Q: What does r²SCAN give for rock-salt tantalum(IV) carbide (space group No. 225)?
A: The B_0 is 340 GPa.
Experimentally, it has a bulk modulus of 330 GPa (298 K, isothermal).

Task: estimate the GFN1-xTB (tight binding) result for Ga2AlAs3 (space group No. 9).
Answer: B_0 59 GPa